Simulation summary

atomic H on CN-precovered Ru(0001) (2.5 CN/nm²), 1.59 nm² cell
functional: rev-vdW-DF2
smallest bond length between H of the adsorbate and Ru of the surface: 1.90 angstrom